DFT results

trigonal Al6BN8Y in P3m1; DD-r²SCANH; calculated band gap: 4.55 eV